At the r2SCAN level, Ga2PSb [R3m] (-1% biaxial strain in the (0001) plane) shows a strain perpendicular to the (0001) plane of 0.428 %.
At the PBEsol level, In5Cl9 [R-3c] ((0001) in-plane biaxial strain of +1.2%) shows a calculated minimum vertical band gap of 2.635 eV.
According to PBEsol, Al4PAsSb2 [P3m1] (on the lattice of Ga4PAsSb2) has an average nearest-neighbor distance ⟨d_NN⟩ of 2.490 Å and a mean distance between the aluminum site and the 4 closest atoms of 2.533 Å.
According to WC, CdPbS2 [P4/mmm] (on the lattice of MgPbS2) has a density of states within about 0.2 eV of the Fermi energy of 0.134 states/eV per atom.
According to r2SCAN, ZrTi3Si4 [Pmm2] has a density of states within about 0.2 eV of the Fermi energy of 0.403 states/eV per atom.
At the PBEsol level, PdCoOS [R3m] (uniaxially strained by -2.4% along [0001]) shows an average strain perpendicular to the loading direction of 1.068 %.
According to PBE, Mg3ZnS2Se2 [I4/mmm] (uniaxially strained by +2.25% along [100]) (remark: doubtful: the gap is so narrow that the bands may be inverted) has a CBM effective mass of 0.25 m0.
At the PBEsol level, AuBiZr2O6 [P4/mmm] (at 1.5 GPa) shows an a of 4.014 Å, a lattice parameter c of 8.353 Å, a D_calc of 8.443 g/cm³, an average nearest-neighbor distance ⟨d_NN⟩ of 2.191 Å, a d_min(Zr–first shell) of 2.041 Å and a maximum first-shell bond length around zirconium of 2.105 Å.